Calculated properties

1. orthorhombic SnSiO4 (space group #65), at 4 GPa: GGA-PBE lowest ω_opt(Γ) (< 0 if imaginary) 132.1 cm^-1
2. triclinic PdFe3F8 (palladium iron fluoride) (space group #1): PBE+U formation energy per atom -2.26 eV atom⁻¹
3. tetragonal KEuFe4As4 (potassium europium iron arsenide) (space group #123): PBE+U net spin moment 0.70 μB per atom
4. orthorhombic In2AsSb (space group #26): PET-OMat-S (machine-learned potential) V/N 33.0 Å3/atom
5. tetragonal Zr3TiO8 (zirconium titanium oxide) (space group #121), +1.5% equibiaxial strain in (001): GGA-PBE (remark: doubtful) hole conductivity effective mass (directional harmonic mean) 1.708 mₑ
6. Sn2GeMgO4, sheet, +0.8% uniaxial strain along the shortest lattice vector: HSE06@PBE (remark: doubtful) VBM depth below vacuum 5.28 eV
7. tetragonal Co4NiSi10 (cobalt nickel silicide) (space group #87), -2.25% biaxial (001) strain at constant perpendicular cell length: GGA-PBEsol average distance from each atom to its closest neighbor 2.264 angstrom, minimum first-shell coordination distance d_min of Ni 2.288 angstrom, longest Ni bond length in the first coordination shell 2.288 angstrom
8. WMoO6 (space group P4/mmm), at 12 GPa: GGA-PBEsol cell length a 3.742 angstrom, length of lattice vector c 7.483 angstrom, crystal density 5.956 g cm⁻³, average distance from each atom to its closest neighbor 1.868 angstrom, minimum first-shell coordination distance d_min of O 1.864 angstrom, longest O bond length in the first coordination shell 1.877 angstrom
9. ε-silver vanadium oxide (space group #12), +3% [001] uniaxial strain, lateral dimensions fixed: GGA-PBE computed min. direct gap 1.026 eV
10. HfWSe5 (space group I4mm), at 1 GPa: GGA-PBE computed energy gap 0.00 eV
11. hexagonal hafnium carbide (space group #186), -1% equibiaxial strain in (0001): PBE0@PBE computed energy gap 2.08 eV
12. trigonal ReTaS2Te2 (space group #156): rev-vdW-DF2 V/N 21.9 Å3/atom
13. orthorhombic antimony (space group #64), at 2 GPa: vdW-DF-C09 average DOS within approximately ±0.4 eV of the Fermi level 0.327 states/eV per atom
14. GeSiO4 (space group Cmmm): HSE06@PBE computed min. direct gap 5.047 eV
15. cubic Fe2Ir3B (iron iridium boride) (space group #212): GGA-PBE V/N 12.7 Å3/atom
16. zincblende cadmium selenide: GW (G0W0 from PBE) computed min. direct gap 1.274 eV; vs expt.: band gap 1.7 eV (sphalerite, 300 K, direct)